Calculated properties

| formula | symmetry | system | method | workfunction [eV] |
|---|---|---|---|---|
| cubic ScCu2Al(110) | Fm-3m, no. 225 | outermost layer ScCu2Al, subsurface ScCu2Al | r²SCAN | 3.83 |
| rhombohedral Ni2FePdO6(0001) | R3, no. 146 | outermost layer Ni, subsurface 3 O | r²SCAN | 5.31 |